With HSE06 on r2SCAN geometries, we obtain for an In atom (with a share of the trapped electrons; neighbours O at 2.12, 2.18, 2.26 and 2.31 Å; nearest metal In at 2.84 Å; 2.08 Å from the defect) at an O vacancy (charge 0; the missing O was bonded to 2 In, 1 Ga and 1 Zn; nearest metals In at 2.0 Å, In at 2.1 Å, Ga at 2.4 Å, Zn at 2.4 Å and In at 3.2 Å) in amorphous form of InGaZnO$_{4}$ (remark: such values missed their lab check, which had only other elements; a learned potential made the glass) a ¹¹⁵In quadrupolar coupling constant C_Q of -318 MHz and an electric-field-gradient (EFG) asymmetry η of 0.81.